DFT results

orthorhombic SrCu4Ag (space group No. 65), V_Cu[0], Cu-rich by DFT (r2SCAN) -> formation enthalpy 0.6 eV